First-principles data

PBEsol+D3 run on AlIn₆P₂As₅ [#8], neutral indium monovacancy (VIn) (site 3 of 6), 42-atom cell finished: calculated E_gap (HOMO-LUMO) = 0.000 eV
HSE06 hybrid DFT run on K3Cu2O4 [Cmcm] finished: calculated E_gap (HOMO-LUMO) = 1.826 eV, highest spin moment of any atom = 0.680 μB
RS-DDH run on Al3B2P5 [R3m], neutral B interstitial, 30-atom cell finished: calculated E_gap (HOMO-LUMO) = 0.000 eV
HSE03 run on Ba₃SiO [#74], neutral silicon monovacancy (VSi), 30-atom cell (remark: doubtful: the moment doesn't fit the electron count, so bands are partly filled on this k-mesh) finished: calculated E_gap (HOMO-LUMO) = 0.000 eV, net spin magnetic moment per cell = 1.749 μB, highest spin moment of any atom = 0.073 μB
HSE06 hybrid DFT run on Sn₅Ba₃ [#63], substitutional calcium impurity at the barium site (CaBa) (10-fold site), 1 in 12 finished: calculated E_gap (HOMO-LUMO) = 0.000 eV
r2SCAN meta-GGA run on ordered Sn₀.₀₆₂₅Ge₀.₇₅Si₀.₁₈₇₅ [#156], substitutional arsenic impurity at the silicon site (AsSi) (site 2 of 3), 1 in 9 finished: calculated E_gap (HOMO-LUMO) = 0.000 eV
B3LYP run on MoSc₂MgO₆ [#146], substitutional bismuth impurity at the magnesium site (BiMg), 1 in 4 finished: calculated E_gap (HOMO-LUMO) = 2.062 eV, net spin magnetic moment per cell = 9 μB, highest spin moment of any atom = 1.876 μB
DFT-LDA run on Fe₂Sr₂LiN₃ [#15], substitutional indium impurity at the iron site (InFe), 1 in 8 finished: calculated E_gap (HOMO-LUMO) = 0.112 eV
DFT-LDA run on LiSnAs [R-3m], Ge substituting for As, 25% Ge finished: calculated E_gap (HOMO-LUMO) = 0.000 eV
AM05 run on AlCuRu [#216], substitutional iron impurity at the ruthenium site (FeRu), 1 in 8 (remark: doubtful: the moment doesn't fit the electron count, so bands are partly filled on this k-mesh) finished: calculated E_gap (HOMO-LUMO) = 0.000 eV
SCAN run on PtSrPoO₆ [#149], neutral argon at an interstitial site (Arᵢ), 27-atom cell finished: calculated E_gap (HOMO-LUMO) = 1.065 eV
MS0 run on pyrite-type PdN2 [Pa-3], V substituting for Pd, 1 in 16 (remark: doubtful: the moment doesn't fit the electron count, so bands are partly filled on this k-mesh) finished: calculated E_gap (HOMO-LUMO) = 0.000 eV
DFT (PBEsol) run on NiPdSr₆ [#163], substitutional lithium impurity at the palladium site (LiPd), 1 in 4 (remark: doubtful: the moment doesn't fit the electron count, so bands are partly filled on this k-mesh) finished: calculated E_gap (HOMO-LUMO) = 0.000 eV
r²SCAN0 run on stannite HgCu₂SiTe₄, substitutional titanium impurity at the mercury site (TiHg), 1 in 4 finished: calculated E_gap (HOMO-LUMO) = 1.698 eV, net spin magnetic moment per cell = 2 μB, highest spin moment of any atom = 1.740 μB
HSE06 hybrid DFT run on In₆P₃As₂Sb [#6], neutral phosphorus monovacancy (VP) (site 3 of 3), 24-atom cell (remark: doubtful: the moment doesn't fit the electron count, so bands are partly filled on this k-mesh) finished: calculated E_gap (HOMO-LUMO) = 0.000 eV, net spin magnetic moment per cell = 0.750 μB, highest spin moment of any atom = 0.097 μB
GAM run on ordered Ta₀.₂₅Nb₀.₇₅N [#38], substitutional tungsten impurity at the niobium site (WNb) (site 2 of 3), 1 in 9 finished: calculated E_gap (HOMO-LUMO) = 0.000 eV
HSE06 hybrid DFT run on Cu2CdGeTe4 [I-42m], Mg substituting for Cu, 1 in 8 finished: calculated E_gap (HOMO-LUMO) = 0.000 eV
HSE06 hybrid DFT run on Al₇N₂As₅ [#8], substitutional selenium impurity at the arsenic site (SeAs) (site 3 of 3), 1 in 10 finished: calculated E_gap (HOMO-LUMO) = 0.000 eV
HSE06 hybrid DFT run on ordered InAs₀.₃₇₅Sb₀.₆₂₅ [#8], substitutional sulfur impurity at the arsenic site (SAs) (site 2 of 3), 1 in 9 finished: calculated E_gap (HOMO-LUMO) = 0.000 eV
DD-RSH-CAM run on Hg₃AsS₄Br [#186], substitutional copper impurity at the mercury site (CuHg), 1 in 12 finished: calculated E_gap (HOMO-LUMO) = 2.639 eV, net spin magnetic moment per cell = 1 μB, highest spin moment of any atom = 0.831 μB
HSE06 hybrid DFT run on BiInAg₄ [#216], substitutional tin impurity at the indium site (SnIn), 1 in 4 finished: calculated E_gap (HOMO-LUMO) = 0.000 eV
DD-RSH-CAM run on SnCd₂O₄ [#55], substitutional rhodium impurity at the cadmium site (RhCd), 1 in 8 finished: calculated E_gap (HOMO-LUMO) = 2.408 eV, net spin magnetic moment per cell = 3 μB, highest spin moment of any atom = 2.531 μB
DFT-LDA run on SrPt4As6 [C2/c] finished: calculated E_gap (HOMO-LUMO) = 0.112 eV
HSE12 run on Al₆Ga₂As₅Sb₃ [#8], neutral antimony monovacancy (VSb) (site 2 of 3), 48-atom cell (remark: doubtful: the moment doesn't fit the electron count, so bands are partly filled on this k-mesh) finished: calculated E_gap (HOMO-LUMO) = 0.000 eV, net spin magnetic moment per cell = 0.500 μB, highest spin moment of any atom = 0.116 μB